Crystal, Symmetry, System, Functional, Remark, Result
monoclinic AgNiI4, No. 5, sheared by +3% between the [010] and [100] axes, PET-OMat-S+D3(BJ) (machine-learned potential), doubtful, energy relative to the unstrained cell 0.753 meV/atom; shear stress 0.247 GPa
γ-Si3N4, No. 227, +0.8% [110] uniaxial strain, PET-OMAD-S (machine-learned potential), -, "energy relative to the unstrained cell 1.003 meV/atom; uniaxial stress, positive in tension 4.794 GPa"
A15 Nb3Si, -, "biaxial ε∥ = -1.5%, (001) plane", OFR2, doubtful, energy relative to the unstrained cell 7.763 meV/atom
tetragonal Hf4ZrN4, No. 87, "biaxial ε∥ = -1%, (001) plane", PET-MAD-S 1.6 (machine-learned potential), -, "energy relative to the unstrained cell 4.216 meV/atom; mean in-plane stress, positive in tension -5.295 GPa"
monoclinic AlBiO3, No. 12, "biaxial ε∥ = +2%, (001) plane", AM05, -, "energy relative to the unstrained cell 4.918 meV/atom; mean in-plane stress, positive in tension 3.229 GPa"
Zr2CrMnCo2, Cmcm, -3% biaxial strain in the (100) plane, SevenNet-l3i5 (machine-learned potential), -, "energy relative to the unstrained cell 23.76 meV/atom; mean in-plane stress, positive in tension -9.144 GPa"
tetragonal Nb5Te4, No. 87, +1% [001] uniaxial strain, DFT-r2SCAN, doubtful, energy relative to the unstrained cell 0.446 meV/atom
CdSiO3, P21/c, "+2% uniaxial strain along [010], other dimensions held", DFT-r2SCAN, -, "energy relative to the unstrained cell 3.449 meV/atom; uniaxial stress, positive in tension 4.205 GPa"
monoclinic Cs3RbRhO4, No. 8, sheared by +1.8% between the [010] and [100] axes, PET-OMat-S (machine-learned potential), -, energy relative to the unstrained cell 0.154 meV/atom; shear stress 0.114 GPa
orthorhombic ordered Hf0.5Ti0.5Si2, No. 22, "biaxial ε∥ = -2.4%, (001) plane", MACE-MPA-0 (machine-learned potential), -, "energy relative to the unstrained cell 18.74 meV/atom; mean in-plane stress, positive in tension -8.468 GPa"
monoclinic Sb8Se5STe6, No. 8, +3% axial strain along [100] at fixed cross-section, MACE-MPA-0+D3(BJ) (machine-learned potential), -, "energy relative to the unstrained cell 3.011 meV/atom; uniaxial stress, positive in tension 1.049 GPa"
orthorhombic ordered SnS0.75Te0.25, No. 38, "biaxial ε∥ = +0.8%, (100) plane", AM05, -, "energy relative to the unstrained cell 0.994 meV/atom; mean in-plane stress, positive in tension 0.712 GPa"
Ruddlesden–Popper Sr3Ti2O7, -, "biaxial ε∥ = +0.75%, (100) plane", rigid-ion Morse (force field), -, "energy relative to the unstrained cell 1.002 meV/atom; mean in-plane stress, positive in tension 1.619 GPa"
cubic TiRuRhAl, No. 216, "+2.4% biaxial strain parallel to (110), zero out-of-plane strain", DFT-HSE06, -, "energy relative to the unstrained cell 24.14 meV/atom; mean in-plane stress, positive in tension 12.00 GPa"
rhombohedral NaCl3, No. 166, +1% axial strain along [1-100] at fixed cross-section, DFT-r2SCAN, -, "energy relative to the unstrained cell -0.361 meV/atom; uniaxial stress, positive in tension 0.155 GPa"
HfNb3O8, R-3m, "+2% biaxial strain in the (0001) plane, other dimensions held", PET-OMAD-S (machine-learned potential), -, "energy relative to the unstrained cell 14.36 meV/atom; mean in-plane stress, positive in tension 10.75 GPa"
LaIrPd, Imma, "+4.5% biaxial strain in the (001) plane, other dimensions held", CHGNet 0.3.0 (machine-learned potential), -, "energy relative to the unstrained cell 63.94 meV/atom; mean in-plane stress, positive in tension 10.06 GPa"
trigonal Ni2Cu, No. 164, "biaxial ε∥ = -1.5%, (0001) plane", PET-OMat-S (machine-learned potential), -, "energy relative to the unstrained cell 6.350 meV/atom; mean in-plane stress, positive in tension -6.352 GPa"
tetragonal Cu2AuGaSe4, No. 121, "biaxial ε∥ = +1%, (100) plane", PET-OMat-S (machine-learned potential), -, "energy relative to the unstrained cell 0.595 meV/atom; mean in-plane stress, positive in tension 0.389 GPa"
orthorhombic VW2Si6, No. 71, +1.6% axial strain along [100] at fixed cross-section, MACE-MPA-0 (machine-learned potential), -, "energy relative to the unstrained cell 4.901 meV/atom; uniaxial stress, positive in tension 7.255 GPa"
tetragonal AuCu2Li, No. 119, "biaxial ε∥ = +1.6%, (110) plane", PET-OMAD-S (machine-learned potential), -, "energy relative to the unstrained cell 3.717 meV/atom; mean in-plane stress, positive in tension 2.866 GPa"
orthorhombic Cr2B, No. 70, +4.5% axial strain along [100] at fixed cross-section, DFT-r2SCAN, -, "energy relative to the unstrained cell 31.35 meV/atom; uniaxial stress, positive in tension 23.03 GPa"
BaCaTi2O6, Amm2, +3% biaxial strain in the (010) plane, rigid-ion Morse (force field), doubtful, "energy relative to the unstrained cell 22.33 meV/atom; mean in-plane stress, positive in tension 9.388 GPa"
trigonal Ni5Cu7, No. 156, "biaxial ε∥ = -2.4%, (0001) plane", PET-OMat-S (machine-learned potential), -, "energy relative to the unstrained cell 15.55 meV/atom; mean in-plane stress, positive in tension -9.785 GPa"
trigonal MgTiF6, No. 163, +1.5% [0001] uniaxial strain, DFT-r2SCAN, -, "energy relative to the unstrained cell 0.699 meV/atom; uniaxial stress, positive in tension 1.554 GPa"
Hf3Zr3CoBi2, P-62m, +0.5% biaxial strain in the (0001) plane, PET-MAD-S 1.6 (machine-learned potential), -, "energy relative to the unstrained cell 0.654 meV/atom; mean in-plane stress, positive in tension 0.961 GPa"
hexagonal graphite (C), -, sheared by +3% between the [11-20] and [0001] axes, vdW-DF3-opt2, -, energy relative to the unstrained cell 0.142 meV/atom; shear stress 0.173 GPa
high-temperature BaSiO3, -, "biaxial ε∥ = -2.4%, (100) plane", CHGNet 0.3.0 (machine-learned potential), -, "energy relative to the unstrained cell 6.081 meV/atom; mean in-plane stress, positive in tension -2.436 GPa"
51R-SiC, -, +3.6% [0001] uniaxial strain, DFT-r2SCAN, -, "energy relative to the unstrained cell 22.39 meV/atom; uniaxial stress, positive in tension 18.91 GPa"
tetragonal CaInAlSe4, No. 82, "biaxial ε∥ = -1%, (100) plane", SevenNet-l3i5+D3(BJ) (machine-learned potential), -, "energy relative to the unstrained cell 0.843 meV/atom; mean in-plane stress, positive in tension -0.493 GPa"
tetragonal HoSe, No. 139, +2% [100] uniaxial strain, PET-OMat-S (machine-learned potential), -, "energy relative to the unstrained cell -0.075 meV/atom; uniaxial stress, positive in tension 0.101 GPa"
hexagonal Ba5Ga5Sn, No. 187, "biaxial ε∥ = +2.4%, (0001) plane", PET-OMat-S (machine-learned potential), -, "energy relative to the unstrained cell 5.780 meV/atom; mean in-plane stress, positive in tension 1.031 GPa"